* amorphous In-Ga-Zn oxide (In:Ga:Zn = 1:1:4), O atom (bonded to 4 Zn at 1.89 to 2.08 Å), defect-free, quenched sample 2: r2SCAN meta-GGA (remark: such values missed their lab check; a learned potential made the glass) quadrupole coupling C_Q of ¹⁷O -1.00 MHz, field-gradient asymmetry η 0.82